formula; symmetry; system; method; electron affinity χ [eV]
RbAuS2 (100) surface; P4/mbm, #127; 15.3 Å film; r²SCAN; 4.41
InI2 (001) surface; Pnna, #52; 11.0 Å film; AM05; 3.86
RbLi2InCl6; R-3; (11-20) surface, 9.6 Å film; HSEsol+SOC; 3.61
KYO2; P63/mmc; (11-20) surface, 8.6 Å film; r²SCAN; 0.79
MnPt2Se6; -; two-dimensional (2D) nanosheet; PBEsol; 4.91
Al2SiSe (110) surface; I-42d, #122; 4.0 Å film; HSE03; 3.77
In2Ga2N3As (010) surface; Cm, #8; 8.5 Å film; rMS-RPBEl; 4.34
SiN2 (110) surface; Pa-3, #205; 7.9 Å film; PBEsol; 5.07
Pb2SnS3; -; (100)-oriented slab, about 8 Å thick ({110} on the underlying cubic axes), with Zn for the outermost Pb; HSE06; 3.94
Na4InBr5 (100) surface; I4/m, #87; 19.2 Å film; LDA; 2.37
Ruddlesden-Popper Sr2TiO4 (100) surface; I4/mmm, #139; 3.9 Å film; r²SCAN+SOC; 0.92
MgBe2P2 (11-20) surface; P-3m1, #164; 5.4 Å film; LAK; 4.31
InAl4P2As3 (100) surface; Imm2, #44; 4.0 Å film; TASK; 2.86
In6N3PAs2 (10-10) surface; P31m, #157; 5.8 Å film; LDA; 4.87
OsTe2; -; (010)-oriented slab, about 13 Å thick, with Se for the outermost Te; optB88-vdW; 4.77
HgSe (110) surface; Pmn2_1, #31; 7.8 Å film; r²SCAN; 4.54
CdO; -; (101) film, about 10 Å thick; WC; 4.89
RbLiZnO2 (100) surface; I-4m2, #119; 5.2 Å film; HISS; 1.91
NaIn2I3 (001) surface; Immm, #71; 7.2 Å film; HSE06; 3.23
LaBS3 (100) surface; P2_1/m, #11; 15.1 Å film; r²SCAN; 3.92
LaCuS2 (100) surface; Pnma, #62; 14.3 Å film; PBEsol; 3.38
ZnBi2F12; P-1, #2; two-dimensional (2D) nanosheet, 2 layers; r²SCAN+D3(BJ); 7.99
K2MgH4; I4/mmm; (001) surface, 6.7 Å film; HSE06; 0.60
SrLaAgSTe2 (010) surface; Cmcm, #63; 14.4 Å film; r²SCAN; 2.41